Computed values

- Al3Zr10Sb3 (P-62m), (0001) in-plane biaxial strain of +2.4%: DFT-PBE density of states within about 0.4 eV of the Fermi level 0.666 states/eV per atom, energy relative to the unstrained cell 19.99 meV/atom, mean in-plane stress, positive in tension 5.853 GPa
- Hf5N5O2 (C2/m), -1% [010] uniaxial strain: DFT (LDA) density of states within about 0.4 eV of the Fermi level 0.120 states/eV per atom
- Fe6LiGe3Si (R3m): DFT-PBE density of states within about 0.4 eV of the Fermi level 0.751 states/eV per atom, spin polarisation near the Fermi level -47.49 %, largest spin moment on one atom 1.685 μB
- Al3Ta2C4 (P63/mmc), at the lattice parameters of Zr2Al3C4: DFT (r2SCAN) density of states within about 0.4 eV of the Fermi level 0.137 states/eV per atom
- Ag3CuAl8 (C222), +1.6% biaxial strain in the (001) plane: DFT-PBE density of states within about 0.4 eV of the Fermi level 0.348 states/eV per atom, mean in-plane stress, positive in tension 1.803 GPa
- CoNi3Fe3Mn (Pmm2): DFT (r2SCAN) density of states within about 0.4 eV of the Fermi level 0.788 states/eV per atom, spin polarisation near the Fermi level -63.56 %, largest spin moment on one atom 3.448 μB
- CdAl13Co2 (Amm2), (001) in-plane biaxial strain of +1%: RPBE density of states within about 0.4 eV of the Fermi level 0.448 states/eV per atom
- Re4Se5Te3 (P3m1), on the lattice of W4Se5Te3: DFT (LDA) density of states within about 0.4 eV of the Fermi level 0.826 states/eV per atom, spin polarisation near the Fermi level 1.07 %